Computed values

crystal	space group	system	method	remark	result	expt.
Cu<sub>4</sub>SiP<sub>8</sub>	I4<sub>1</sub>/a	-	DFT-r2SCAN	-	net magnetic moment μ 0.00 μB/atom	-
ZnBeTe2	Pna21	-	DFT-HSE06	-	calculated energy gap 2.76 eV	-
YAlSe<sub>3</sub> (yttrium aluminum selenide)	P2<sub>1</sub>/c	-	DFT-r2SCAN	-	crystallographic density D<sub>x</sub> 4.23 g/cc; decomposition energy ΔE<sub>d</sub> (compound minus competing phases) 47 meV per atom; cohesive energy 4.61 eV atom⁻¹	-
LaRhGe<sub>3</sub> (lanthanum rhodium germanide)	I4mm	-	DFT-PBEsol	-	net magnetic moment μ 0.00 μB/atom	-
cubic perovskite strontium metasilicate	-	N-for-O substitution	the study of a defect (r²SCAN, against HSE06's band edges)	-	ΔE<sub>f</sub> of the defect at midgap under optimal growth conditions for its formation 2.21 eV	-
BaZnAsF	P4/nmm	-	DFT-HSE06	-	valence band complexity factor N<sub>v</sub>*K* from HSE06 3.2; HSE06 hole effective mass along the lightest direction 0.36 m_0; smallest HSE06-calculated vertical energy distance from the hole band to the next band near the VB edge 0.20 eV; assured hole complexity factor calculated with the HSE06 hybrid functional 3.2; assured valence-band density of states effective mass at the HSE06 level 1.19 m_0	-
CeNiSi<sub>2</sub> (cerium nickel silicide)	Cmcm	(131) surface plane	DFT-r2SCAN	-	meta-GGA (r2SCAN) adsorption energy for *H -0.30 eV; r2SCAN E<sub>ad</sub>(CH<sub>3</sub>) 0.37 eV; atomic hydrogen adsorption energy minus CH<sub>3</sub> adsorption energy from the r²SCAN meta-GGA -0.66 eV	-
Ba<sub>2</sub>Ni<sub>2</sub>Si (barium nickel silicide)	R-3m	-	DFT-r2SCAN	-	net magnetic moment μ 0.00 μB/atom	-
BaY2NiO5	Immm	(110) surface	DFT-r2SCAN	-	specific surface energy 1.00 J m-2	-
Sc<sub>2</sub>Zr<sub>3</sub>Ge<sub>4</sub> (scandium zirconium germanide)	Pnma	-	DFT-r2SCAN	-	bulk modulus B<sub>0</sub> 108 GPa	-
Hg<sub>12</sub>Cd<sub>11</sub>VO<sub>24</sub> (mercury cadmium vanadium oxide)	C2/m	-	r²SCANh	the magnetic order is undecided	net magnetic moment μ 0.04 μB/atom	-
La<sub>3</sub>Rh<sub>2</sub>B<sub>2</sub>N<sub>3</sub>	I4/mmm	-	DFT-r2SCAN	-	bulk modulus B<sub>0</sub> 163 GPa	-
intermetallic Zr<sub>4</sub>NiZn	I422	(103) surface plane, without spin polarization	DFT-r2SCAN	-	specific surface energy 1.80 J m-2	-
Gd2W4O15	P21/c	-	r²SCAN+U	the magnetic order is undecided	net magnetic moment μ 0.00 μB/atom	-
inverse spinel zinc orthostannate	Imma	interstitial F atom	DFT-r2SCAN	-	ΔV<sub>rel</sub>(F_i) 8.3 Å^3; change in the cell's net magnetic moment due to a single fluorine interstitial 1 μB	-
Na<sub>5</sub>Ag<sub>3</sub>S<sub>4</sub> (sodium silver sulfide)	Pccm	-	DFT-r2SCAN	-	V/N 22.4 A^3/atom	-
HoGaO3	Pnma	-	DD-r²SCANH	4f levels left out	calculated energy gap 6.95 eV	-
Ag<sub>2</sub>ZnSiSe<sub>4</sub>	Pc	(032) surface plane	r²SCAN+rVV10	perhaps lowered by a distortion	specific surface energy 0.41 J m-2	-
zirconium nitride fluoride	P2<sub>1</sub>/c	-	DFT-HSE06	-	calculated energy gap 3.29 eV	-
intermetallic HfTaRe	Imma	-	DFT-r2SCAN	-	G 96 GPa; Young's modulus (Y) 251 GPa	-
UCu4Si2	Pnnm	-	DFT-r2SCAN	-	V/N 14.7 A^3/atom	-
α-tungsten trioxide	P4/nmm	(001) surface plane	band alignment in G0W0 (on r²SCAN's bands)	-	quasiparticle ionisation energy (IE) from G_0W_0 8.57 eV; G0W0 electron affinity of the most stable surface 6.84 eV	WO3 (P21/c): electron affinity 6.4 eV
alpha-titanium	-	dilute-limit In incorporation	DFT-r2SCAN	-	E<sub>sol</sub>(In_Ti) -0.51 eV; E<sub>sol</sub>(In_Ti) at the solubility limit 0.28 eV; volume change per In atom substituting for Ti 3.6 Å^3	-
In<sub>6</sub>MoO<sub>12</sub> (indium molybdenum oxide)	R-3	Ca-for-In substitution	r²SCAN, against HSE06's band edges	-	donor depth below E<sub>c</sub> 2.38 eV; depth of the defect's deepest level from the nearer band edge 1.29 eV; calcium acceptor binding energy relative to the top of the valence band 1.29 eV	-